TaMo4 [#139], Mn_Mo center (8-fold site), 1 of 20 replaced by GGA-PBEsol → substitution energy 0.77 eV